r2SCAN+D4 predicts that zinc dibromide (space group R$\bar{3}$m, #166) has a highest vibration at Γ, without the longitudinal shift of 198 cm⁻¹, a frequency of the strongest Raman line of 165 cm⁻¹, a scattering efficiency of the strongest Raman line above 50 cm⁻¹ of 402.7 10⁻⁹ per cm and steradian, a scattering efficiency of all the Raman lines above 50 cm⁻¹, longitudinal ones aside of 568.9 10⁻⁹ per cm and steradian and a share of the strongest Raman line in the area of all above 50 cm⁻¹, longitudinal ones aside of 71 %.